r2SCAN+D3(BJ) run on ScO₂ (space group C2/m), under biaxial strain of +2.4% in the (001) plane finished: calculated minimum direct band gap = 3.978 eV
r2SCAN+D3(BJ) run on In₂GaSe₂S (space group P3m1), [11̄00], [0001] shear strain component = +3.6% finished: calculated minimum direct band gap = 0.969 eV
evGW0@PBEsol run on BaGaBO₄ (space group Pnma) finished: calculated minimum direct band gap = 5.816 eV
revM11 run on Ru₂As₂TeSe (space group P1̄) finished: calculated minimum direct band gap = 6.331 eV